Computed values

reaction MoCp(CO)2(NO)* → MoCp(CO)2* + NO* on Mo(111) by r2SCAN+rVV10//rev-vdW-DF2 (remark: this method puts whole depositions too far uphill) => surface reaction energy ΔE, each adsorbate in its own cell -0.18 eV
gaseous C2F6, name: hexafluoroethane by CCSD(T)//ωB97X-D3(BJ) => IP_vert 14.52 eV, adiabatic ionization energy (AIE) 12.66 eV
pair of neutral P and S atoms in vacuum, lowest state found, impact parameter b = 0, vs. E$_{cm}$ by scalar-relativistic CCSD(T) (remark: not checked against measurements) => turning-point distance for a collision energy of 1000 eV 0.4234 Å, turning-point distance for a collision energy of 3000 eV 0.2573 Å
CH$_3$C/IrSi(011), Si-terminated (axes b < a < c), slab area 1.57 × 10⁻¹⁴ cm² per cell by optB88-vdW//rev-vdW-DF2 (remark: not checked against measurements; the surface itself rearranges; lies above a mixture of thinner and denser layers in rev-vdW-DF2) => average formation energy per adsorbate at a coverage of 8.3 nm⁻², relative to gas-phase CH$_4$ and H$_2$ 2.45 eV
CCHCHC(C)CHC* → CCHCHCC* + CHC* on Rh(211) by harmonic transition-state theory on RPBE//rev-vdW-DF2 => log10(k$_f$/s⁻¹) at 200 °C 1.3, log10(k$_f$/s⁻¹) at 300 °C 3.4, log10(k$_f$/s⁻¹) at 400 °C 4.9, log10 of the reverse rate coefficient in s⁻¹ per surface site at 300 °C, for unit coverages of the reacting species -1.6
Pd5Ga3 in Pbam, r2SCAN structure, axes c < a < b by PBEsol + Boltzmann transport with a constant relaxation time (remark: the same calculation in r2SCAN missed its lab check on Hall coefficients for a constant mean free path; a component's sign depends on the scattering that is assumed) => ordinary low-field Hall coefficient R$_H$ for B ∥ a at 295 K (negative for electrons) 0.272 ×10⁻¹⁰ m³/C, ordinary Hall coefficient R$_0$ at 295 K in a weak field parallel to b (negative for electron-like carriers) 1.31 ×10⁻¹⁰ m³/C, ordinary weak-field Hall coefficient at 295 K with the field along the c axis (negative for electron-like carriers) -1.86 ×10⁻¹⁰ m³/C, ordinary Hall coefficient R$_0$ in the weak-field limit at 295 K, averaged over directions (negative for electron-like carriers) -0.092 ×10⁻¹⁰ m³/C
fragmentation pathway [MoHF$_2$]⁺ → MoHF + [F]⁺ (gas phase) by ωB97M-V//ωB97X-D3(BJ) (remark: not checked against measurements) => dissociation energy at 0 K 13.77 eV
the reaction CHNH2* → NH2* + CH* on Si/Ti-terminated C54-TiSi2(131) (axes a < b < c) by optB88-vdW//rev-vdW-DF2 (remark: not checked against measurements) => surface reaction energy ΔE, each adsorbate in its own cell -0.81 eV
SiH$_3$OC(CF$_3$)(CHC(CF$_3$)(O))/Ir(211) by detailed balance with unit sticking on r2SCAN+rVV10//rev-vdW-DF2 (remark: the same calculation in rev-vdW-DF2 missed its lab check on binding energies; some starts fell apart, so it may be short-lived) => log10 k$_{des}$ (s⁻¹) at 200 °C -15.1, log10 k$_{des}$ (s⁻¹) at 300 °C -9.1, log10 k$_{des}$ (s⁻¹) at 400 °C -4.9
reaction Ru(EtCp)2* → Ru(cyclo[C(CHCH3)CHCHCHCH])(EtCp)* + H* on Ru(0001) precovered with 7.5 NH per nm², slab area 1.59 × 10⁻¹⁴ cm² per cell by optB88-vdW//rev-vdW-DF2 (remark: the same calculation in rev-vdW-DF2 missed its lab check on clean surfaces' barriers; it binds differently on the clean surface) => E$_{TS}$(covered) − E$_{TS}$(clean), both relative to the gas phase 0.96 eV
layered hexagonal (held flat) GaN with La on 16.7% of the cation sites, clamped to the wurtzite phase's (0001) plane at +2% biaxial strain, one quasi-random Ga40La8N48 cell by r2SCAN+rVV10 => volume/cation 25.75 Å^3, c/a 1.541, mean in-plane stress (tensile positive) -3.8 GPa
SiH$_2$SiH$_2$ adsorbed on the Si-terminated HfSi(210) surface (b < c < a) by RPBE//rev-vdW-DF2 (remark: the same calculation in rev-vdW-DF2 missed its lab check) => reaction energy of formation from gaseous SiH$_4$ and gaseous H$_2$ -0.83 eV
amorphous SiO_x network with stoichiometry x = 1.75 (represented by Si$_{40}$O$_{70}$), one H2 molecule, single-cell bottleneck in a ring containing 7 silicon and 5 oxygen atoms, center-to-nearest-atom distance 1.91 Å in the pristine glass, closest approach 2.19 Å between H and O by r2SCAN on r2SCAN+rVV10 geometries (remark: not checked against measurements; the glass is a bond-switching model) => overall permeation barrier along the optimal minimum-energy path (MEP) through the glass, referenced to the isolated gas species 0.64 eV, overall diffusion barrier along the optimal minimum-energy path (MEP) through the glass, referenced to the lowest-energy site 0.69 eV
Ni 2-atom cluster on α-cristobalite SiO$_2$(101) with 4.9 F per square nanometre, putative global minimum, unreacted with the surface by DFT-PBEsol (remark: the same calculation in r2SCAN+rVV10 missed its lab check; an atom lies within the surface; includes the cost of raising sunken adatoms to the surface; rests on an intact structure that is metastable against reacting with the surface; the flat form isn't level) => E$_b$/n relative to isolated adatoms (positive = attractive) 0.26 eV, E$_{detach}$ (one atom to an isolated adatom) 0.51 eV
rock salt AlN with Mg on 8.33% of the cation sites and Si on 8.33% of the cation sites, stress-free, one quasi-random Al40Mg4Si4N48 cell by HSE06 on r2SCAN+rVV10 geometries (remark: the same calculation in r2SCAN+rVV10 missed its lab check) => energy difference from the wurtzite phase, E − E$_{wurtzite}$ 283.8 meV per formula unit
gaseous tetraisopropoxozirconium (Zr(OiPr)4), Zr atom (bonded to 4 O), isolated molecule by r2SCAN+rVV10 => smallest bond length d(Zr–O) 1.93 Å, d$_{max}$(Zr–O) 1.94 Å
amorphous InGaZnO$_4$ with a low mass density of 5.53 g cm⁻³, O atom (neighbours Ga at 1.98 Å (which has 5 O), Zn at 2.03 Å (4 O), Zn at 2.07 Å (4 O), In at 2.17 Å (6 O); 2.48 Å from the defect) at interstitial H (charge 0; as H on metal; nearest metals Zn at 1.7 Å, Zn at 1.7 Å, Ga at 3.0 Å, Zn at 3.3 Å and In at 3.4 Å) by HSE06 on r2SCAN geometries (remark: a learned potential made the glass; the structure isn't a minimum in HSE06; this form is never the stable one in HSE06) => A$_{iso}$(¹⁷O) -35.6 MHz, ¹⁷O hyperfine principal value (smallest in magnitude) -16.8 MHz, ¹⁷O hyperfine coupling A$_{yy}$ (intermediate-magnitude principal value) -17.1 MHz, principal value of A(¹⁷O) with the largest magnitude -72.9 MHz
amorphous oxide with a metal composition of In:Ga:Zn = 1:1:2, O atom (bonded to 1 In, 1 Ga and 1 Zn; 3.53 Å from the defect) at an O vacancy (charge 0; the missing O was bonded to 2 In and 2 Zn; nearest metals Zn at 1.7 Å, In at 1.8 Å, In at 2.5 Å, Zn at 2.6 Å and Zn at 3.5 Å) by HSE06 on r2SCAN geometries (remark: such values missed their lab check; a learned potential made the glass) => ¹⁷O QCC (C_Q) 5.27 MHz
rock-salt MgO, (111) film clamped to the lattice of NbN, space group R-3m, pseudocubic axes a ≤ b ≤ c, single domain at 0 K and fixed strain by r2SCAN+rVV10 with PBEsol's Born charges and ε∞ (remark: not checked against measurements; r2SCAN+rVV10 misses the rise in permittivity seen in real (Be,Mg)O films) => out-of-plane dielectric constant between fields of ±1 MV/cm 12.5, out-of-plane induced polarization at 1 MV/cm 1.02 μC/cm², stored energy density at an out-of-plane field of 1 MV/cm 0.52 J/cm³
fully H-covered Si(111) surface (one terminal H per first-layer Si), band of the Hf-N stretch of N bonded to two C and Hf (mixed with the rock of CH3 bonded to C; skeletal bend at N bonded to two C and Hf; 2 modes per cell) at the reacting site after the step Si-H* + Hf(NEtMe)4 → Si-Hf(NEtMe)3* + HNEtMe, computational cell 1.2 nm² in area by DFT-PBEsol (remark: not checked against measurements; the product may have lower forms; rough, from few k-points) => I$_{IR}$ per cell (in-plane, x + y) 79 km/mol
hafnium(IV) oxide in Pca2$_1$, orthorhombic, oxygen self-interstitial, charge +1, spin 1/2, about C1 symmetry, nucleus: O with 4 Hf at 2.13 to 2.30 Å, 2.54 Å from the atom with the most spin by DD-PBE0 on HSE06 geometries (remark: this charge is never the stable one; the electron may be partly the host's own) => ¹⁷O hyperfine coupling (A$_{xx}$ + A$_{yy}$ + A$_{zz}$)/3 -3.54 MHz, ¹⁷O anisotropic HFCC A$_{aniso}$ (A∥ = A$_{iso}$ + 2A_aniso) -2.91 MHz, C$_Q$(¹⁷O) -1.27 MHz, spin density integrated over the atom's Voronoi cell 0.015 electrons
pseudomorphic Pd/Fe(100), 3 monolayers by r2SCAN+rVV10 => work function (WF) 5.11 eV, min. distance, first deposited layer to substrate iron atoms 2.56 Å, Bader atomic charge averaged over the first layer -0.34 e, absolute Hirshfeld spin moment per atom of the top layer 0.34 Bohr magnetons, top-layer ε$_d$ relative to E$_F$ -1.66 eV
F/a-Al$_2$O$_3$ at 7.2 F atoms nm⁻², F atom (bonded to C, and to Al of the surface) of intact adsorbed CHF3, coverage = 0.90/nm2 by PBEsol ΔSCF on r2SCAN+rVV10 geometries (remark: not checked against measurements; one small patch, and a learned potential made the glass; the surface is metastable, as it has a lower form) => chemical shift ΔE$_b$ of the fluorine 1s binding energy relative to fluorine bonded to carbon in CHF$_3$ vapour 0.27 eV
clean Si(001)-2×1, reaction PH3(g) → PH2* + H* (dissociative adsorption; PH2 goes to the Si atom and H to the Sb atom) at the two atoms of one dimer (bare Si and bare Sb), 2.36 nm² cell by transition-state theory on RPBE//r2SCAN+rVV10 (remark: r2SCAN+rVV10 missed its lab check on barriers; the adsorbed state is at another site) => log10 of the rate constant in s⁻¹ from the adsorbed state at 400 °C 3.5, log10 of the rate constant in s⁻¹ from the adsorbed state at 600 °C 5.6, log10 of the rate constant in s⁻¹ from the adsorbed state at 800 °C 7.0, log10 of the rate constant in s⁻¹ from the adsorbed state at 1000 °C 7.9